monoclinic Al3GaO6 (aluminum gallium oxide) [Cm] was studied in MACE-MPA-0 (machine-learned potential), where its energy of mixing from Al2O3 and Ga2O3 in the C2/m structure equals 2.762 meV/atom.